Computed values

compound; space group; system; theory; result
Ge2TeSe6; C2/m, monoclinic; -; OFR2; density of states within about 0.2 eV of the Fermi level 0.162 states/eV per atom
Ti2Cu; I4/mmm, tetragonal; -; DFT-PBEsol; "density of states within about 0.2 eV of the Fermi level 0.599 states/eV per atom; mean Fermi velocity 3.233 10⁵ m/s; Drude plasma energy (mean over directions) 3.617 eV; Drude plasma energy (in the basal plane) 3.607 eV; Drude plasma energy (along c) 3.637 eV; resistivity times mean free path, ρλ (mean over directions) 15.29 10⁻¹⁶ Ω m²"
TaRuFeZn; F-43m; -; PBEsol+SOC; "density of states within about 0.2 eV of the Fermi level 0.979 states/eV per atom; largest spin moment on one atom 0.750 μB; largest orbital moment on one atom, in size 0.048 μB"
MgPtPdGa; Pmmm; -; mBEEF; "density of states within about 0.2 eV of the Fermi level 0.275 states/eV per atom; mean Fermi velocity 8.890 10⁵ m/s"
CaAlF6; Fm-3m, cubic; uniaxial strain ε = -0.75% along [111]; vdW-DF-cx; "density of states within about 0.2 eV of the Fermi level 1.416 states/eV per atom; energy relative to the unstrained cell 0.042 meV/atom; uniaxial stress, positive in tension -0.127 GPa"
ZnMoN2; P6_3mc, hexagonal; -; WC; density of states within about 0.2 eV of the Fermi level 0.035 states/eV per atom
Ni2SnSb; P-6m2, hexagonal; -; r2SCAN+rVV10; "density of states within about 0.2 eV of the Fermi level 0.467 states/eV per atom; mean Fermi velocity 6.878 10⁵ m/s"
NbAgCo3Ni; R3m, rhombohedral; biaxially strained by +1.5% in the (0001) plane, cell otherwise fixed; vdW-DF-cx; "density of states within about 0.2 eV of the Fermi level 1.115 states/eV per atom; spin polarisation near the Fermi level -48.21 %; largest spin moment on one atom 1.063 μB"
HfFe4Pd; F-43m, cubic; [110]–[001] shear strain: +6.75%; PBEsol+SOC; "density of states within about 0.2 eV of the Fermi level 0.965 states/eV per atom; largest spin moment on one atom 2.181 μB; largest orbital moment on one atom, in size 0.066 μB"
La2IrCuC; P4/mmm; -; optB88-vdW; density of states within about 0.2 eV of the Fermi level 0.489 states/eV per atom
Zr2InN; P63/mmc; -0.75% biaxial strain in the (0001) plane; DFT-PBEsol; "density of states within about 0.2 eV of the Fermi level 0.390 states/eV per atom; energy relative to the unstrained cell 1.407 meV/atom; mean in-plane stress, positive in tension -1.954 GPa"
Ag2ZnGeSeTe3; Cm; -; OFR2; density of states within about 0.2 eV of the Fermi level 0.094 states/eV per atom
Ga5N2Sb3; R3m, rhombohedral; -; DFT-PBEsol; density of states within about 0.2 eV of the Fermi level 0.174 states/eV per atom
Y2RuPdZn; Imm2, orthorhombic; in the unit cell of Y2RuNiZn; DFT-PBEsol; density of states within about 0.2 eV of the Fermi level 0.577 states/eV per atom
NbPt; Amm2, orthorhombic; uniaxial strain ε = +0.5% along [001]; DFT-r2SCAN; density of states within about 0.2 eV of the Fermi level 0.854 states/eV per atom
HfAlSi; Fdd2, orthorhombic; -; DFT-PBEsol; "density of states within about 0.2 eV of the Fermi level 0.725 states/eV per atom; Drude plasma energy (mean over directions) 4.997 eV; resistivity times mean free path, ρλ (mean over directions) 10.37 10⁻¹⁶ Ω m²"
Si3GeSn2; P3m1, trigonal; -; DFT-PBEsol; "density of states within about 0.2 eV of the Fermi level 0.028 states/eV per atom; shear modulus (Hill average) 40.92 GPa; Young's modulus (Hill average) 101.6 GPa; elastic constant C11 124.4 GPa; elastic constant C12 38.31 GPa; elastic constant C13 32.01 GPa"
Ca4AuGa; P4/mmm, tetragonal; -; DFT-HSE06; density of states within about 0.2 eV of the Fermi level 0.574 states/eV per atom
TiPd6In; P4/mmm, tetragonal; -; DFT (LDA); density of states within about 0.2 eV of the Fermi level 0.469 states/eV per atom
Sc2CS; P6_3/mmc, hexagonal; -; DFT-PBEsol; density of states within about 0.2 eV of the Fermi level 0.078 states/eV per atom
Ba2MgCu; R3m; -; DFT-HSE06; "density of states within about 0.2 eV of the Fermi level 0.737 states/eV per atom; mean Fermi velocity 4.387 10⁵ m/s"
LuCuSi; P6_3mc, hexagonal; -; DFT-HSE06; density of states within about 0.2 eV of the Fermi level 0.117 states/eV per atom
TaMoPt6; P-6m2, hexagonal; -; AM05; density of states within about 0.2 eV of the Fermi level 0.545 states/eV per atom
Ru; Pm-3n, cubic; -; HSE12; density of states within about 0.2 eV of the Fermi level 0.490 states/eV per atom